Computed values

crystal	symmetry	system	method	remark	zinc-67 hyperfine interaction along the principal axis of weakest coupling [MHz]	intermediate-magnitude principal value of the ⁶⁷Zn hyperfine tensor [MHz]	largest-magnitude principal value of the ⁶⁷Zn hyperfine tensor [MHz]
zinc oxide	-	pair made of a Zn vacancy defect and an O vacancy defect, charge +2, spin 1, about Cs symmetry, nucleus: Zn with 4 O at 1.90 to 2.00 Å, 4.69 Å from the atom with the most spin	DFT-HSE06	the isotropic part lacks core polarization	-1.54	-2.01	-2.25
IGZO	P2/m	Ir at the Ga position, Ga and Zn ordered in rows, charge +1, spin 1/2, about Cs symmetry, nucleus: Zn with 4 O at 1.95 to 2.05 Å, 3.45 Å from the atom with the most spin, mean of 2 alike	DFT-HSE06	the isotropic part lacks core polarization	5.93	6.08	8.85